Simulation summary

We ran DFT-PBEsol on Sr2HfSiO6(1 1 0) surface (space group Fm-3m) (10.9-Å-thick slab) and found that its ionization potential is 5.2 eV.
We ran DFT (LDA) on an ultrathin sheet of Bi4S3Te3 (space group C2/m) (2L) and found that its ionization potential is 5.4 eV.